DFT results

DFT (r2SCAN) gives an O atom (bonded to 1 Ga and 3 Zn; 2.93 Å from the defect) at an O vacancy holding two H (charge +2; as one H on metal and a hydroxyl; the missing O was bonded to 4 Zn; nearest metals Zn at 1.9 Å, Zn at 1.9 Å, Zn at 2.3 Å, Zn at 2.9 Å and Zn at 3.1 Å) in amorphous Ga-Zn oxide (Ga:Zn = 1:5) (remark: such values missed their lab check; a learned potential made the glass) a nuclear quadrupole coupling constant C_Q of ¹⁷O of 2.71 MHz and a quadrupolar asymmetry of 0.83. HSE06 on r2SCAN geometries gives an O atom (bonded to 1 In, 2 Ga and 1 Zn; 2.77 Å from the defect) at an O vacancy holding one H (charge +1; as H on metal; the missing O was bonded to 1 In and 2 Ga; nearest metals Ga at 1.8 Å, In at 1.9 Å, Ga at 2.8 Å, Ga at 3.3 Å and Ga at 3.4 Å) in amorphous indium gallium zinc oxide with an atomic ratio of In:Ga:Zn = 2:3:1 (remark: such values missed their lab check; a learned potential made the glass; the sign means little, as η is near 1) a nuclear quadrupole coupling constant C_Q of ¹⁷O of -2.67 MHz. LAK on r2SCAN geometries gives an O atom (neighbours Ga at 1.85 Å (which has 4 O), Zn at 1.95 Å (4 O), In at 2.23 Å (5 O); 2.53 Å from the defect) at interstitial H (charge -1; as H on metal; nearest metals In at 1.8 Å, Zn at 2.1 Å, Ga at 2.7 Å, Zn at 3.1 Å and Ga at 3.5 Å) in amorphous indium gallium zinc oxide with an atomic ratio of In:Ga:Zn = 3:2:1 (remark: such values missed their lab check; a learned potential made the glass; usually not the lowest form at this charge) a nuclear quadrupole coupling constant C_Q of ¹⁷O of 5.28 MHz and a quadrupolar asymmetry of 0.55. HSE06 on r2SCAN geometries predicts that an O atom (bonded to 3 In; 2.82 Å from the defect) at an O vacancy holding two H (charge +2; as one H on metal and a hydroxyl; the missing O was bonded to 2 In and 2 Zn; nearest metals Zn at 2.2 Å, In at 2.2 Å, Zn at 2.3 Å, In at 2.6 Å and In at 2.9 Å) in amorphous ternary oxide containing indium and zinc in a mole ratio of 2 to 1 (remark: such values missed their lab check; a learned potential made the glass; includes a lasting rearrangement of the glass) has a nuclear quadrupole coupling constant C_Q of ¹⁷O of 5.82 MHz. DFT (r2SCAN) gives an O atom (bonded to 1 In and 2 Ga; 2.83 Å from the defect) at an O vacancy holding one H (charge +1; as H on metal; the missing O was bonded to 1 In and 3 Ga; nearest metals Ga at 1.9 Å, Ga at 1.9 Å, Ga at 2.4 Å, In at 2.7 Å and Ga at 3.2 Å) in amorphous ternary oxide containing indium and gallium in a mole ratio of 1 to 2 (remark: such values missed their lab check; a learned potential made the glass; the sign means little, as η is near 1) a nuclear quadrupole coupling constant C_Q of ¹⁷O of -4.98 MHz and a quadrupolar asymmetry of 0.99. HSE06 on r2SCAN geometries gives an O atom (bonded to 3 Ga; 2.64 Å from the defect) at interstitial H (charge +1; as a hydroxyl; nearest metals Ga at 2.4 Å, Ga at 2.5 Å, Ga at 2.5 Å, Zn at 3.0 Å and Ga at 3.1 Å) in amorphous ternary oxide containing gallium and zinc in a mole ratio of 5 to 1 (remark: such values missed their lab check; a learned potential made the glass) a nuclear quadrupole coupling constant C_Q of ¹⁷O of 5.89 MHz. HSE06 on r2SCAN geometries predicts that an O atom (bonded to 3 Ga; 3.98 Å from the defect) at interstitial H (charge -1; as a hydroxyl; nearest metals Ga at 2.5 Å, Ga at 2.5 Å, Ga at 2.6 Å, Ga at 2.6 Å and Ga at 3.0 Å) in amorphous ternary oxide containing indium and gallium in a mole ratio of 1 to 5 (remark: such values missed their lab check; a learned potential made the glass; metals trap two of the electrons, and in HSE06 such forms are almost never as stable as charge +1) has a nuclear quadrupole coupling constant C_Q of ¹⁷O of 4.38 MHz. LAK on r2SCAN geometries predicts that an O atom (bonded to 1 Ga and 2 Zn; 3.22 Å from the defect) at an O vacancy holding one H (charge -1; as H on metal; the missing O was bonded to 1 Ga and 3 Zn; nearest metals Zn at 1.8 Å, Zn at 1.9 Å, Ga at 2.3 Å, Zn at 2.4 Å and Zn at 3.3 Å) in amorphous ternary oxide containing gallium and zinc in a mole ratio of 1 to 2 (remark: such values missed their lab check; a learned potential made the glass; metals trap two of the electrons, and in HSE06 such forms are almost never as stable as charge +1; includes a lasting rearrangement of the glass) has a nuclear quadrupole coupling constant C_Q of ¹⁷O of 4.08 MHz. LAK on r2SCAN geometries predicts that an O atom (bonded to 2 In and 2 Zn; to 1 In and 2 Zn without the defect; 2.90 Å from the defect) at interstitial H (charge -1; as H on metal; nearest metals Zn at 1.7 Å, In at 1.9 Å, Zn at 2.9 Å, Zn at 3.4 Å and Ga at 3.5 Å) in amorphous indium gallium zinc oxide with an atomic ratio of In:Ga:Zn = 2:1:3 (remark: such values missed their lab check; a learned potential made the glass; usually not the lowest form at this charge; includes a lasting rearrangement of the glass) has a nuclear quadrupole coupling constant C_Q of ¹⁷O of 1.72 MHz. HSE06 on r2SCAN geometries predicts that an O atom (bonded to 1 Ga and 3 Zn; 2.93 Å from the defect) at an O vacancy holding one H (charge +1; as H on metal; the missing O was bonded to 1 Ga and 3 Zn; nearest metals Ga at 1.9 Å, Zn at 2.1 Å, Zn at 2.7 Å, Ga at 2.8 Å and Zn at 3.1 Å) in amorphous Ga-Zn oxide (Ga:Zn = 1:1) (remark: such values missed their lab check; a learned potential made the glass) has a nuclear quadrupole coupling constant C_Q of ¹⁷O of 3.56 MHz. HSE06 on r2SCAN geometries predicts that an O atom (bonded to 3 Ga at 1.94 to 1.99 Å) in amorphous ternary oxide containing gallium and zinc in a mole ratio of 2 to 1 (melt-quench model no. 3, without defects) (remark: such values missed their lab check; a learned potential made the glass) has a nuclear quadrupole coupling constant C_Q of ¹⁷O of 3.44 MHz. LAK on r2SCAN geometries gives an O atom (bonded to 4 In; 2.95 Å from the defect) at an O vacancy holding one H (charge +1; as H on metal; the missing O was bonded to 3 In; nearest metals In at 2.0 Å, In at 2.3 Å, In at 2.3 Å, Zn at 3.0 Å and In at 3.4 Å) in amorphous In-Zn oxide (In:Zn = 5:1) (remark: such values missed their lab check; a learned potential made the glass) a nuclear quadrupole coupling constant C_Q of ¹⁷O of -2.15 MHz. LAK on r2SCAN geometries predicts that an O atom (bonded to 3 In and 1 Ga; 2.84 Å from the defect) at an O vacancy holding two H (charge +2; as one H on metal and a hydroxyl; the missing O was bonded to 4 In; nearest metals In at 2.1 Å, In at 2.5 Å, In at 2.6 Å, In at 3.1 Å and In at 3.7 Å) in amorphous indium gallium zinc oxide with an atomic ratio of In:Ga:Zn = 3:1:1 (remark: such values missed their lab check; a learned potential made the glass; the sign means little, as η is near 1) has a nuclear quadrupole coupling constant C_Q of ¹⁷O of -3.21 MHz. HSE06 on r2SCAN geometries gives an O atom (bonded to 3 Ga; 3.00 Å from the defect) at interstitial H (charge +1; as a hydroxyl; nearest metals Ga at 2.5 Å, Ga at 2.5 Å, Ga at 2.8 Å, Ga at 2.8 Å and In at 3.0 Å) in amorphous indium gallium zinc oxide with an atomic ratio of In:Ga:Zn = 1:4:1 (remark: such values missed their lab check; a learned potential made the glass) a nuclear quadrupole coupling constant C_Q of ¹⁷O of -4.98 MHz. DFT (r2SCAN) gives an O atom (bonded to 4 In at 2.12 to 2.38 Å) in amorphous ternary oxide containing indium and gallium in a mole ratio of 3 to 1 (melt-quench model no. 8, without defects) (remark: such values missed their lab check; a learned potential made the glass) a nuclear quadrupole coupling constant C_Q of ¹⁷O of -2.87 MHz and a quadrupolar asymmetry of 0.48. DFT (r2SCAN) predicts that an O atom (bonded to 3 In at 2.05 to 2.12 Å) in amorphous ternary oxide containing indium and gallium in a mole ratio of 1 to 1 (melt-quench model no. 5, without defects) (remark: such values missed their lab check; a learned potential made the glass) has a nuclear quadrupole coupling constant C_Q of ¹⁷O of 4.55 MHz and a quadrupolar asymmetry of 0.75. HSE06 on r2SCAN geometries predicts that an O atom (bonded to 3 In and 1 Zn at 2.03 to 2.21 Å) in amorphous In-Ga-Zn oxide (In:Ga:Zn = 10:1:1) (defect-free, quenched sample 7) (remark: such values missed their lab check; a learned potential made the glass) has a nuclear quadrupole coupling constant C_Q of ¹⁷O of 2.26 MHz. HSE06 on r2SCAN geometries gives an O atom (bonded to 1 In, 1 Ga and 1 Zn; 2.79 Å from the defect) at an O vacancy with one H 3.6 Å away (charge -1; as H on metal; the missing O was bonded to 2 In and 1 Ga; the metals nearest to the vacant site are Zn at 1.5 Å, In at 1.9 Å, Zn at 2.1 Å, Zn at 2.6 Å and Ga at 3.0 Å) in amorphous InGaZnO4 generated with a cooling rate of 270 K/ps (remark: such values missed their lab check; a learned potential made the glass; metals trap two of the electrons, and in HSE06 such forms are almost never as stable as charge +1; includes a lasting rearrangement of the glass) a nuclear quadrupole coupling constant C_Q of ¹⁷O of 6.37 MHz. DFT (r2SCAN) gives an O atom (bonded to 3 Ga at 1.81 to 1.95 Å) in amorphous Ga2O3 (defect-free, quenched sample 7) (remark: such values missed their lab check; a learned potential made the glass) a nuclear quadrupole coupling constant C_Q of ¹⁷O of 5.88 MHz and a quadrupolar asymmetry of 0.69. DFT (r2SCAN) predicts that an O atom (bonded to 2 In and 1 Ga; to 1 In and 1 Ga without the defect; 3.42 Å from the defect) at an O vacancy (charge 0; the missing O was bonded to 1 In and 2 Ga; nearest metals In at 1.6 Å, Ga at 1.7 Å, Ga at 2.2 Å, Zn at 3.4 Å and Zn at 3.5 Å) in amorphous In-Ga-Zn oxide (In:Ga:Zn = 2:1:1) (remark: such values missed their lab check; a learned potential made the glass) has a nuclear quadrupole coupling constant C_Q of ¹⁷O of 3.75 MHz and a quadrupolar asymmetry of 0.33. DFT (r2SCAN) predicts that an O atom (bonded to 2 In, 1 Ga and 1 Zn at 2.02 to 2.16 Å) in amorphous In-Ga-Zn oxide (In:Ga:Zn = 2:1:2) (defect-free, quenched sample 6) (remark: such values missed their lab check; a learned potential made the glass; the sign means little, as η is near 1) has a nuclear quadrupole coupling constant C_Q of ¹⁷O of 2.19 MHz and a quadrupolar asymmetry of 0.93. HSE06 on r2SCAN geometries predicts that an O atom (bonded to 1 Ga and 3 Zn; 3.17 Å from the defect) at an O vacancy holding two H (charge +2; as one H on metal and a hydroxyl; the missing O was bonded to 4 Zn; nearest metals Zn at 1.8 Å, Zn at 2.1 Å, Zn at 2.7 Å, Zn at 2.9 Å and Ga at 3.5 Å) in amorphous indium gallium zinc oxide with an atomic ratio of In:Ga:Zn = 1:3:6 (remark: such values missed their lab check; a learned potential made the glass) has a nuclear quadrupole coupling constant C_Q of ¹⁷O of -0.74 MHz. HSE06 on r2SCAN geometries predicts that an O atom (of a hydroxyl; neighbours In at 2.17 Å (which has 6 O), In at 2.20 Å (6 O), In at 2.44 Å (6 O); H at 1.020 Å; 1.02 Å from the defect) at interstitial H (charge +1; as a hydroxyl; nearest metals In at 2.5 Å, In at 2.6 Å, In at 2.8 Å, Ga at 2.8 Å and In at 3.1 Å) in amorphous ternary oxide containing indium and gallium in a mole ratio of 2 to 1 (remark: such values missed their lab check; a learned potential made the glass) has a nuclear quadrupole coupling constant C_Q of ¹⁷O of -3.18 MHz and a quadrupolar asymmetry of 0.44.